compound, space group, method, remark, result
Bi3O2Se3, "I4/mmm, #139", r²SCAN with spin–orbit coupling, "The undoped crystal's own electrons and holes change the coefficient by 10 μV/K or more up to 10¹⁹ per cm³ at 300 K, up to 10²⁰ at 600 K and up to 10²⁰ at 900 K, and the second set's often at heavier doping and lower temperature too. Those values, of which some even have their sign reversed, hang on the gap, and on giving electrons and holes the same relaxation time. r2SCAN usually makes a gap too narrow. HSE06 gives these bands a gap of 0.38 eV", intrinsic σ/τ at 300 K 0.51 ×10¹⁸ per Ω m s; intrinsic σ/τ at 600 K 3.7 ×10¹⁸ per Ω m s; intrinsic σ/τ at 900 K 8.2 ×10¹⁸ per Ω m s
Ca4Cu3Zn2P5, "P63/mmc, #194", HSE06 with spin–orbit coupling, -, undoped electrical conductivity over relaxation time along the a axis at 300 K 6.2e-05 ×10¹⁸ per Ω m s; undoped electrical conductivity over relaxation time along the a axis at 600 K 0.049 ×10¹⁸ per Ω m s; undoped electrical conductivity over relaxation time along the a axis at 900 K 0.57 ×10¹⁸ per Ω m s
CuAuSe4, P21/m, HSE06 with spin–orbit coupling, -, "undoped electrical conductivity normalised by relaxation time τ (third principal axis, 300 K) 5.6e-05 ×10¹⁸ per Ω m s; undoped electrical conductivity normalised by relaxation time τ (third principal axis, 600 K) 0.022 ×10¹⁸ per Ω m s; undoped electrical conductivity normalised by relaxation time τ (third principal axis, 900 K) 0.21 ×10¹⁸ per Ω m s"
Zn2TeSe, "R3m, #160", HSE06 with spin–orbit coupling, -, undoped electrical conductivity over relaxation time along the a axis at 600 K 1.4e-05 ×10¹⁸ per Ω m s; undoped electrical conductivity over relaxation time along the a axis at 900 K 0.0015 ×10¹⁸ per Ω m s; σcc/τ at zero doping and T = 600 K 8.9e-06 ×10¹⁸ per Ω m s; σcc/τ at zero doping and T = 900 K 0.00098 ×10¹⁸ per Ω m s
ScAsS3, Pnma, r²SCAN with spin–orbit coupling, "The undoped crystal's own electrons and holes change the coefficient by 10 μV/K or more up to 10¹⁸ per cm³ at 900 K, and the second set's often at heavier doping and lower temperature too. Those values hang on the gap, and on giving electrons and holes the same relaxation time. r2SCAN usually makes a gap too narrow. HSE06 gives these bands a gap of 1.58 eV", undoped electrical conductivity over relaxation time along the a axis at 600 K 0.00014 ×10¹⁸ per Ω m s; undoped electrical conductivity over relaxation time along the a axis at 900 K 0.0050 ×10¹⁸ per Ω m s; b-axis electrical conductivity per relaxation time σ/τ of the undoped material at 600 K 0.0015 ×10¹⁸ per Ω m s; b-axis electrical conductivity per relaxation time σ/τ of the undoped material at 900 K 0.075 ×10¹⁸ per Ω m s; σcc/τ at zero doping and T = 600 K 9.7e-05 ×10¹⁸ per Ω m s; σcc/τ at zero doping and T = 900 K 0.0033 ×10¹⁸ per Ω m s
SrPtGe3, "I4mm, #107", r²SCAN with spin–orbit coupling, "The undoped crystal's own electrons and holes change the coefficient by 10 μV/K or more up to 10²¹ per cm³ at 300 K, up to 10²¹ at 600 K and up to 10²¹ at 900 K, and the second set's often at heavier doping and lower temperature too. Those values, of which some even have their sign reversed, hang on the overlap, and on giving electrons and holes the same relaxation time. HSE06 gives these bands no gap", undoped electrical conductivity over relaxation time along the a axis at 300 K 460 ×10¹⁸ per Ω m s; undoped electrical conductivity over relaxation time along the a axis at 600 K 460 ×10¹⁸ per Ω m s; undoped electrical conductivity over relaxation time along the a axis at 900 K 470 ×10¹⁸ per Ω m s; σcc/τ at zero doping and T = 300 K 340 ×10¹⁸ per Ω m s; σcc/τ at zero doping and T = 600 K 340 ×10¹⁸ per Ω m s; σcc/τ at zero doping and T = 900 K 340 ×10¹⁸ per Ω m s
C12H2AgBr2N4, "P-1, #2", HSE06 with spin–orbit coupling, -, intrinsic σ/τ at 300 K 9e-05 ×10¹⁸ per Ω m s; intrinsic σ/τ at 600 K 0.037 ×10¹⁸ per Ω m s; intrinsic σ/τ at 900 K 0.26 ×10¹⁸ per Ω m s
SrCaZnAsP, "Cmc21, #36", r²SCAN with spin–orbit coupling, "The undoped crystal's own electrons and holes change the coefficient by 10 μV/K or more up to 10¹⁸ per cm³ at 900 K, and the second set's often at heavier doping and lower temperature too. Those values hang on the gap, and on giving electrons and holes the same relaxation time. r2SCAN usually makes a gap too narrow. HSE06 gives these bands a gap of 1.39 eV", undoped electrical conductivity over relaxation time along the a axis at 600 K 0.00019 ×10¹⁸ per Ω m s; undoped electrical conductivity over relaxation time along the a axis at 900 K 0.012 ×10¹⁸ per Ω m s; b-axis electrical conductivity per relaxation time σ/τ of the undoped material at 600 K 4.6e-05 ×10¹⁸ per Ω m s; b-axis electrical conductivity per relaxation time σ/τ of the undoped material at 900 K 0.0029 ×10¹⁸ per Ω m s; σcc/τ at zero doping and T = 600 K 7.4e-05 ×10¹⁸ per Ω m s; σcc/τ at zero doping and T = 900 K 0.0050 ×10¹⁸ per Ω m s
Ca2ZnPN, P21/m, r²SCAN with spin–orbit coupling, -, "largest principal value of the undoped σ/τ tensor at 600 K 0.00031 ×10¹⁸ per Ω m s; largest principal value of the undoped σ/τ tensor at 900 K 0.025 ×10¹⁸ per Ω m s; electrical conductivity divided by relaxation time (undoped, second-best conducting axis, 600 K) 5.9e-05 ×10¹⁸ per Ω m s; electrical conductivity divided by relaxation time (undoped, second-best conducting axis, 900 K) 0.0045 ×10¹⁸ per Ω m s; undoped electrical conductivity normalised by relaxation time τ (third principal axis, 600 K) 4.4e-05 ×10¹⁸ per Ω m s; undoped electrical conductivity normalised by relaxation time τ (third principal axis, 900 K) 0.0032 ×10¹⁸ per Ω m s"
silver indium ditelluride, "P-4m2, #115", HSE06 with spin–orbit coupling, -, intrinsic σ/τ at 300 K 0.00011 ×10¹⁸ per Ω m s; intrinsic σ/τ at 600 K 0.027 ×10¹⁸ per Ω m s; intrinsic σ/τ at 900 K 0.22 ×10¹⁸ per Ω m s
Ba2WS5, I4mm, HSE06 with spin–orbit coupling, -, undoped electrical conductivity over relaxation time along the a axis at 600 K 5.6e-05 ×10¹⁸ per Ω m s; undoped electrical conductivity over relaxation time along the a axis at 900 K 0.0050 ×10¹⁸ per Ω m s; σcc/τ at zero doping and T = 600 K 1.1e-05 ×10¹⁸ per Ω m s; σcc/τ at zero doping and T = 900 K 0.00097 ×10¹⁸ per Ω m s
KYTe2, R-3m, r²SCAN with spin–orbit coupling, -, intrinsic σ/τ at 900 K 0.0021 ×10¹⁸ per Ω m s
Ag2BeSnSe4, "I-42m, #121", HSE06 with spin–orbit coupling, -, undoped electrical conductivity over relaxation time along the a axis at 600 K 0.0069 ×10¹⁸ per Ω m s; undoped electrical conductivity over relaxation time along the a axis at 900 K 0.12 ×10¹⁸ per Ω m s; σcc/τ at zero doping and T = 600 K 0.0037 ×10¹⁸ per Ω m s; σcc/τ at zero doping and T = 900 K 0.060 ×10¹⁸ per Ω m s
SrLa4ON4, I4/m, r²SCAN with spin–orbit coupling, "The undoped crystal's own electrons and holes change the coefficient by 10 μV/K or more up to 10¹⁸ per cm³ at 600 K and up to 10¹⁹ at 900 K, and the second set's often at heavier doping and lower temperature too. Those values, of which some even have their sign reversed, hang on the gap, and on giving electrons and holes the same relaxation time. r2SCAN usually makes a gap too narrow. HSE06 gives these bands a gap of 1.31 eV", intrinsic σ/τ at 600 K 0.0096 ×10¹⁸ per Ω m s; intrinsic σ/τ at 900 K 0.20 ×10¹⁸ per Ω m s
trilead tetraoxide, "Pbam, #55", r²SCAN with spin–orbit coupling, -, undoped electrical conductivity over relaxation time along the a axis at 600 K 1.4e-05 ×10¹⁸ per Ω m s; undoped electrical conductivity over relaxation time along the a axis at 900 K 0.0018 ×10¹⁸ per Ω m s; b-axis electrical conductivity per relaxation time σ/τ of the undoped material at 600 K 1.2e-05 ×10¹⁸ per Ω m s; b-axis electrical conductivity per relaxation time σ/τ of the undoped material at 900 K 0.0014 ×10¹⁸ per Ω m s; σcc/τ at zero doping and T = 600 K 1.5e-05 ×10¹⁸ per Ω m s; σcc/τ at zero doping and T = 900 K 0.0019 ×10¹⁸ per Ω m s
Bi4O4Se3, "Amm2, #38", r²SCAN with spin–orbit coupling, "The undoped crystal's own electrons and holes change the coefficient by 10 μV/K or more up to 10¹⁹ per cm³ at 600 K and up to 10¹⁹ at 900 K, and the second set's often at heavier doping and lower temperature too. Those values hang on the gap, and on giving electrons and holes the same relaxation time. r2SCAN usually makes a gap too narrow. HSE06 gives these bands a gap of 0.71 eV", σcc/τ at zero doping and T = 300 K 0.00067 ×10¹⁸ per Ω m s; σcc/τ at zero doping and T = 600 K 0.061 ×10¹⁸ per Ω m s; σcc/τ at zero doping and T = 900 K 0.30 ×10¹⁸ per Ω m s